P21 Te2O5(001) on C2/m MgV2O6(001) / r²SCAN+rVV10 with HSE06 band edges / barrier height for holes going from Te₂O₅ to MgV₂O₆: -0.01 eV / barrier height for electrons going from MgV₂O₆ to Te₂O₅: -0.63 eV
tetragonal Hf₅Ru₄Au (P4/mmm) / r²SCAN / electric field gradient Vzz at Au: 2.72 ×10²¹ V/m² / Au quadrupolar asymmetry parameter ηQ: 0.00 / magnitude of CQ(Au): 35.9 MHz / highest zero-field quadrupole resonance frequency of the Au nuclei: 18.0 MHz
tetragonal MnCo₃ (P4/mmm) / r²SCAN with spin–orbit coupling / orbital magnetic moment of manganese with spins along c: 0.016 μ_B / orbital moment of Mn for a-axis magnetisation: 0.015 μ_B
monoclinic Ta₂CoAs (P2₁/m) / r²SCAN with spin–orbit coupling / Co orbital moment for magnetization along [−0.09 0 1]: 0.057 μ_B
monoclinic GeNbSe₄ (P2₁) / r²SCAN+rVV10 / valence band DOS mass: 9.8 m0 / effective DOS Nv (T = 300 K): 7.7e+20 per cm³ / energy spacing of the two uppermost valence bands: 0.00 eV
Mn4Co8GaSi3 (R-3m) / r²SCAN with spin–orbit coupling / magneto-crystalline anisotropy energy density K_MCA: -0.0031 MJ/m³ / E_MCA: -0.0003 meV per magnetic atom
CaLaPt8B2 (P6/mmm) / r²SCAN / electric field gradient Vzz at B: -0.31 ×10²¹ V/m² / magnitude of CQ(B): 0.309 MHz / highest zero-field quadrupole resonance frequency of the B nuclei: 0.154 MHz
film of zinc-blende AlSb(110) on SiO₂(100) (I4̄2d) / r²SCAN+rVV10 / work of separation: 0.71 J/m^2 / interfacial dipole: -0.69 eV
Sc2Fe5C4 (Fmmm) / r²SCAN with spin–orbit coupling / μ_orb of Sc (spins ∥ b): -0.007 μ_B
tetragonal BaHfPt (P4/nmm) / r²SCAN / magnitude of CQ(Hf): 1525 MHz / highest zero-field quadrupole resonance frequency of the Hf nuclei: 327 MHz / electric field gradient Vzz at Pt: -11.7 ×10²¹ V/m² / Pt quadrupolar asymmetry parameter ηQ: 0.00
pyrite-type PtAs₂ / GW (G₀W₀@r²SCAN) / calculated band gap Eg: 0.49 eV; vs measured: band gap 0.8 eV (thermal gap)
orthorhombic VFeRuIr (Pmmm) / r²SCAN / magnitude of CQ(Ir): 315 MHz / highest zero-field quadrupole resonance frequency of the Ir nuclei: 160 MHz